Calculated properties

According to r2SCAN, Rb3Cu2O5(001) (space group Cmcm) has a surface energy of 0.21 J/m2.
At the r²SCAN+U level, FeSc2AlO6(0001) (space group P31m) (remark: may be polar) shows a surface energy of 1.49 J/m2.
According to r²SCAN+rVV10, ZnCoSe2(100) (space group P-4m2) has a surface energy of 0.70 J/m2.
At the r²SCAN+rVV10 level, In12P10S3(100) (space group Cmc2_1) shows a surface energy of 0.62 J/m2.
At the r2SCAN level, Cs2Co3FeTe4(001) (space group P1) shows a surface energy of 0.29 J/m2.
According to r²SCAN+rVV10, Ra2Sb2Te3(01-15) (space group R-3m) has a surface energy of 0.32 J/m2.
At the r²SCAN+rVV10 level, Cu3ZnTe4(205) (space group Cm) shows a surface energy of 0.49 J/m2.
According to r2SCAN, Nb6BiSb(110) (space group Fmmm) has a surface energy of 1.36 J/m2.
According to r²SCAN+U, CuRu3O12(11-20) (space group R3c) (remark: perhaps lowered by a distortion) has a surface energy of 0.09 J/m2.
At the r2SCAN level, Li6Mn2ON2S(30-2) (space group Pc) (remark: may be polar) shows a surface energy of 1.00 J/m2.
According to r²SCAN+rVV10, BiSbSe3(301) (space group P2_1/m) has a surface energy of 0.30 J/m2.
According to r²SCAN+D4, the (110) surface of YSbSe (space group P4/nmm) has a surface energy of 0.68 J/m2.
At the r2SCAN level, Ca4ScO4N(112) (space group I4/mmm) shows a surface energy of 0.93 J/m2.
According to r2SCAN, the (110) surface of AgCu2AsS4 (space group I-42m) (remark: may be polar) has a surface energy of 0.38 J/m2.
According to r2SCAN, YNb2Al4(301) (space group I4/mmm) has a surface energy of 1.87 J/m2.
According to r2SCAN, Cd3NiCr8S16(10-11) (space group P6_3mc) has a surface energy of 1.01 J/m2.
According to r2SCAN, Ir2WO6(02-21) (space group P321) (remark: may be polar) has a surface energy of 1.79 J/m2.
At the r2SCAN level, gamma-sodium ferrite(101) (remark: perhaps lowered by a distortion) shows a surface energy of 0.99 J/m2.
At the r²SCAN+rVV10 level, the (111) surface of Pb2TiO4 (space group P42/mbc) shows a surface energy of 0.69 J/m2.
According to r2SCAN, the (01-1) surface of Li3WO4(OH) (space group P-1) has a surface energy of 0.49 J/m2.
At the r2SCAN level, LiFeSiO4(101) (space group C222_1) shows a surface energy of 1.04 J/m2.
At the r²SCAN+rVV10 level, the (110) surface of GeTe (space group Cmcm) shows a surface energy of 0.29 J/m2.
At the r2SCAN level, FrRb2As(100) (space group Fm-3m) (remark: may be polar) shows a surface energy of 0.39 J/m2.
According to r2SCAN, the (011) surface of HfTi5Cr6Ge6 (space group P21/m) has a surface energy of 1.91 J/m2.